Simulation summary

Crystal	Symmetry	Case	Functional	Net spin on the atom (in its Voronoi cell) [electrons]
diamond cubic Si	Fd-3m	interstitial Zr, charge +2, spin 1, about C3v symmetry, nucleus: Si with 4 Si at 2.34 to 2.46 Å and 1 Zr at 2.85 Å, 2.85 Å from the atom with the most spin, mean of 3 alike	DD-PBE0 on HSE06 geometries	0.118